DFT results

Within DD-PBE0, H_i in a melt-quenched a-InGaZnO4 model, dT/dt = -3 K/ps during the quench (168-atom sample no. 7, Fermi level at the conduction band minimum, against ½H2) (remark: a learned potential made the glass; the activation energy is too high, to judge by measurements) is found to have a ΔE_f(min) + ΔE_m(long-range) for charge state +1 of 0.79 eV.